Computed values

ωB97X-D3(BJ) predicts that the precursor complex in the gas-phase ligand metathesis of TiH2I2 with BH3 giving TiH3I and BH2I (S = 0) has a Mayer bond order of the extra hydrogen–boron bond connecting the two reactant fragments of 0.68 and a net charge of the first reactant fragment from Hirshfeld population analysis of 0.09 e.